Computed values

BaSrZr2O6 (space group P4/mmm)
functional: vdW-DF-cx
remark: doubtful: it includes the strain energy of another functional's geometry
formation energy per atom: -3.60 eV atom⁻¹

CN2NbTa2 (space group Cm), ordered Cm structure with 44% unlike-atom pairs
functional: DFT-r2SCAN
remark: doubtful: it includes the strain energy of another functional's geometry
formation energy per atom: -1.05 eV atom⁻¹

ordered In0.5Ga0.5N (space group R-3m)
functional: DFT-PBEsol
remark: doubtful: it includes the strain energy of another functional's geometry
formation energy per atom: 0.05 eV atom⁻¹

ordered Ge0.25Sn0.75O2 (space group P3)
functional: DFT-PBEsol
formation energy per atom: -1.40 eV atom⁻¹

Co2FePt (space group P2/m)
functional: SevenNet-l3i5 (machine-learned potential)
formation energy per atom: -0.07 eV atom⁻¹

Pb2HfSnO6 (space group Pmm2)
functional: DFT-r2SCAN
formation energy per atom: -2.24 eV atom⁻¹

CuMgO2 (space group P4mm)
functional: rev-vdW-DF2
formation energy per atom: -1.56 eV atom⁻¹

FeO4Y2 (space group Pbca)
functional: PBE+U
formation energy per atom: -3.23 eV atom⁻¹

Sr2CoAg (space group P4/mmm)
functional: DFT-r2SCAN
remark: doubtful: it includes the strain energy of another functional's geometry
formation energy per atom: 0.21 eV atom⁻¹

Al8Ti3W (space group Amm2)
functional: DFT-r2SCAN
formation energy per atom: -0.36 eV atom⁻¹

Mn7Pt15Zn6 (space group P-3m1)
functional: DFT-PBE
formation energy per atom: -0.28 eV atom⁻¹

Au2GaO4Sc (space group P-3m1)
functional: SevenNet-0 (machine-learned potential)
formation energy per atom: -1.71 eV atom⁻¹